{"compound": "CH3NC(CH3)NCH2 + O → CH3NC(CH3)NCH + OH reaction with all species adsorbed on Cu(111)", "method": "rev-vdW-DF2", "remark": "this method missed its lab check", "ETS − EIS, with the reactants adsorbed separately as the initial state [eV]": 0.80}
{"compound": "Si on C's site near the interface of nitrided SiO2 on the polar faces of 4H-SiC", "system": "3.1 Å into the 4H-SiC from interface 2, the C face, (000-1), of 4H-SiC against nitrided SiO2, at a site bonded to 4 Si", "method": "TASK", "remark": "one site in one model; the same calculation in HSE06 missed its lab check", "Et − Ev (0/-2), 4H-SiC [eV]": 2.02}
{"compound": "c-indium(III) oxide", "system": "N_i center, total magnetic moment 2 μB for q = +1 and 1 μB for q = 0", "method": "DFT-HSE06", "generalised configuration coordinate offset ΔQ between the +1 and 0 charge states [amu^½ Å]": 2.60, "maximum atomic displacement between charge states +1 and 0 [Å]": 0.12}
{"compound": "fluorinated m-HfO2(001) (7.6 bridging F nm⁻²)", "system": "recoil ejection of O from the surface, PKA: O, 2 O-Hf bonds to the surface, depth 0.21 Å below the highest atom, polar angle 50° from the outward normal, random unblocked azimuth, 1.06 nm² cell, 0 K", "method": "PBEsol on r2SCAN geometries", "remark": "not checked against measurements", "frozen-geometry removal energy E_rem of neutral O [eV]": 10.14}
{"compound": "gaseous BMe2(acac)", "system": "name: (acetylacetonato)dimethylborane", "method": "ωB97M-V//ωB97X-D3(BJ)", "cation relaxation energy (E_relaxed − E_neutral geometry) [eV]": -0.62, "ΔE for anion relaxation from the neutral equilibrium structure [eV]": -0.27}
{"compound": "surface reaction HF(ads) → F(ads) + H(ads) on Pt(111)", "method": "harmonic transition-state theory on optB88-vdW//rev-vdW-DF2", "remark": "the same calculation in rev-vdW-DF2 missed its lab check on barriers", "200 °C forward rate constant, log10(k/s⁻¹)": 3.4, "300 °C forward rate constant, log10(k/s⁻¹)": 4.6, "400 °C forward rate constant, log10(k/s⁻¹)": 5.4, "300 °C reverse rate constant per site at unit coverages, log10(k/s⁻¹)": 10.5, "reactive sticking coefficient at 300 °C (log10)": -6.8}
{"compound": "hydroxylated α-Al2O3(0001), with 15.3 bridging OH per nm²", "system": "reaction O-SiMe3* + WF6 → O-WF5* + SiMe3F (inhibitor's displacement; following O-H* + SiMe3(NMe2) → O-SiMe3* + HNMe2; the grafted Si is bonded to one O of the surface), 1.37 nm² cell", "method": "r2SCAN+rVV10", "remark": "not checked against measurements", "adsorption energy before reaction (negative if bound) [eV]": -0.44, "reaction energy from separated reactants to separated products, best site found [eV]": -1.03}
{"compound": "clean Si(001)-2×1", "system": "reaction H2S(g) → SH* + H* (dissociative adsorption) at facing atoms of two dimer rows (bare Si and bare Si), 2.36 nm² cell", "method": "RPBE//r2SCAN+rVV10", "remark": "not checked against measurements; a state with two lone dangling bonds may have a lower, spin-polarized form", "E_rxn (product vs. separated reactants) [eV]": -1.65}
{"compound": "amorphous In-Ga-Zn oxide (In:Ga:Zn = 3:1:1)", "system": "In atom (with a share of the trapped electrons; neighbours O at 2.15, 2.18, 2.23, 2.53 and 2.65 Å; nearest metal Zn at 3.13 Å; 1.75 Å from the defect) at an O vacancy (charge 0; the missing O was bonded to 2 In and 2 Zn; nearest metals In at 1.6 Å, In at 1.8 Å, Zn at 2.3 Å, Zn at 2.5 Å and Zn at 3.2 Å)", "method": "DFT-r2SCAN", "remark": "such values missed their lab check, which had only other elements; a learned potential made the glass; includes a lasting rearrangement of the glass", "¹¹⁵In nuclear quadrupole coupling constant (C_Q) [MHz]": -198, "asymmetry parameter η of the electric field gradient tensor": 0.04}
{"compound": "α-cristobalite SiO2(101) with 4.9 single silanols per nm²", "system": "band of the bend of OH bonded to Hf (2 modes per cell) at the reacting site before the step Hf-O-H* + Hf(NMe2)4 → Hf-O-Hf(NMe2)3* + HNMe2 (earlier: HfCl4 binds at O-H and loses Cl as HCl, then H2O replaces the grafted group's Cl with OH, releasing HCl (three times)), 1.6 nm² cell", "method": "rev-vdW-DF2", "remark": "not checked against measurements; less sure, as it couples to atoms that were held", "IIR per cell (E ⊥ surface) [km/mol]": 4.1}
{"compound": "initially bare cubic TaN(100), after adsorbing 1.3 H per nm²", "system": "reaction 1/2 H2(g) → H(surface), 0.77 nm² cell", "method": "RPBE//r2SCAN+rVV10", "remark": "not checked against measurements; the starting surface has a lower form", "ΔEr averaged over coverage from 0 to this value [eV]": -0.25}
{"compound": "arsenic on the gallium site near the interface of Al2O3 on cation-terminated In0.5Ga0.5As(001)", "system": "0.6 Å into the In0.5Ga0.5As from interface 1, the upper cation-terminated (001) face of In0.5Ga0.5As against Al2O3, at a site bonded to 2 As + 2 O, Fermi level at the VBM of In0.5Ga0.5As, against grey As and α-Ga", "method": "DFT-r2SCAN", "remark": "one site in one model; not converged with the cell's size; not checked against measurements", "defect formation energy in charge state +1 [eV]": 1.85, "defect formation energy in charge state 0 [eV]": 1.84}
{"compound": "amorphous ternary oxide containing indium and gallium in a mole ratio of 1 to 1", "system": "O atom (bonded to 2 In and 1 Ga; 3.24 Å from the defect) (the lower in coupling of 2 such) at an O vacancy (charge +2; the missing O was bonded to 1 In and 2 Ga; nearest metals In at 2.4 Å, Ga at 2.9 Å, In at 3.3 Å, Ga at 3.4 Å and Ga at 3.5 Å)", "method": "HSE06 on r2SCAN geometries", "remark": "such values missed their lab check; a learned potential made the glass; includes a lasting rearrangement of the glass", "¹⁷O quadrupolar coupling constant C_Q [MHz]": 5.79}
{"compound": "Al(CH3)3* → Al(CH3)2* + CH3* on Mo(110) precovered with 5.3 Cl atoms/nm²", "system": "simulation cell of 1.12 nm² in the surface plane", "method": "harmonic transition-state theory on RPBE//rev-vdW-DF2", "remark": "the layer rearranges into a higher form than its reference, and a lower one may exist; may be too fast, as any rise to the separated fragments isn't counted", "log10 of the reactive sticking coefficient at 300 °C, neglecting site blocking by the layer": -11.5}
{"compound": "bare Al(111) surface", "system": "C atom (in C4F4; bonded to F and 2 C; C-F 1.34 Å, C-C 1.35 to 1.48 Å) of reacted hexafluorobutadiene (split into 2 × F (on Al) and C4F4 (on Al)), adsorbed at a surface density of 0.91 × 10¹⁴ per cm²", "method": "r2SCAN on r2SCAN+rVV10 geometries", "remark": "other products may be lower", "ground-state Bader charge of C [e]": 0.62, "q_Bader(C) with the core hole (hole charge included) [e]": -0.53, "extra electrons in the adsorbate's Bader volumes with the core hole relative to the ground state (overestimate of charge transfer)": 0.63}
{"compound": "extra H atom at an interstitial site near the amorphous La2O3/amorphous HfO2 interface", "system": "depth 2.6 Å from interface 1 into amorphous HfO2, bonded to 1 O (charge +1), to 1 Hf + 2 La (charge -1), EF at VBM(a-La2O3), relative to gas-phase H2 molecules", "method": "DFT-HSE06", "remark": "one site in one model; its depth differs with its charge; not checked against measurements", "defect formation energy in charge state -1 [eV]": 3.25}